NaYMgGe2Se6 (P312, No. 149) was studied in the study of doping limits (r2SCAN+rVV10, against HSE06's band edges), where its p-type doping limit above the valence-band top equals 1.13 eV. Within DFT (r2SCAN), Sr4Cu(PO4)3 (I-42d, No. 122) is found to have a shear modulus of 43 GPa and a Young's modulus of 107 GPa. Within r2SCAN+rVV10, RbSc3Te5 (C2/m, No. 12) is found to have a density of 4.92 g/cm³, an energy above competing phases of -4 meV/atom and a cohesive energy of 4.36 eV/atom. Dy5Tc(BO3)6 (P-1, No. 2) was studied in DFT (r2SCAN) (remark: 4f moments left out; the magnetic order is undecided), where its largest atomic moment equals 1.25 μB, its magnetisation equals 0.07 T and its lead of parallel spins over the best other order equals -0.2 meV per magnetic atom. Within DFT (r2SCAN), Ta2NbN3 (Cmcm, No. 63) is found to have a formation energy of -1.3 eV/atom. Within DFT (r2SCAN), Zr3SiO8 (I-42m, No. 121) is found to have a density of 5.53 g/cm³, an energy above competing phases of 47 meV/atom and a cohesive energy of 7.22 eV/atom. Within DFT (r2SCAN), Nd3Pt2 (R-3) is found to have a shear modulus of 13 GPa and a Young's modulus of 37 GPa. Mg6CdMnGa8Al8O32 (P1) was studied in DFT (r2SCAN), where its bulk modulus equals 204 GPa. Within DFT (r2SCAN), Ti3Mn2Si3 (P63/mcm, No. 193) is found to have a density of 5.14 g/cm³, an energy above competing phases of 44 meV/atom, a cohesive energy of 4.97 eV/atom and a states at Fermi level of 0.58 per eV per atom. Within DFT (r2SCAN), the (001) surface of NiTlBi2 (Pnma) (no spin) is found to have a surface energy of 0.2 J/m2. Within DFT (r2SCAN), the (10-17) surface of Cu6Ge (R-3m) is found to have a surface energy of 1.4 J/m2. BaZr4N6 (P21/m, No. 11) was studied in DFT (r2SCAN), where its density equals 5.69 g/cm³, its energy above competing phases equals -40 meV/atom and its cohesive energy equals 6.61 eV/atom. Au2Nb4N3 (R-3m, No. 166) was studied in revTPSS, where its formation energy equals -0.8 eV/atom. Ba2LuNbO6 (Fm-3m) was studied in DFT (r2SCAN), where its net magnetic moment equals 0.0 μB/atom. ScAl31N32 (P-43m, No. 215) was studied in DFT (r2SCAN), where its bulk modulus equals 207 GPa. Within DFT (r2SCAN), CoNiPt (P2/m, No. 10) is found to have a volume of 13 Å³/atom. Within optB86b-vdW, In5O5(OH)Cl4 (P21/m) is found to have a density of 4.63 g/cm³ and an energy above competing phases of 32 meV/atom. an α-cerium(111) slab was studied in DFT (r2SCAN), where its surface energy equals 1.2 J/m2. Within DFT (r2SCAN), Sm2OS2 (P21/c, No. 14) is found to have a volume of 21 Å³/atom. Within DFT (r2SCAN), Ni4B3 (P21/c) is found to have a bulk modulus of 244 GPa. Within r2SCAN+rVV10, InGa2Sb2As (Cmc21) is found to have a volume of 28 Å³/atom. Within r2SCAN+rVV10, Ca3Al2F12 (Ia-3d, No. 230) is found to have a net magnetic moment of 0.0 μB/atom. Ni7AuGa16S32 (C2/m, No. 12) was studied in r2SCAN+rVV10, where its bulk modulus equals 46 GPa. a CaTiAl4(001) slab (P4/nmm, No. 129) was studied in DFT (r2SCAN), where its work function equals 3.2 eV.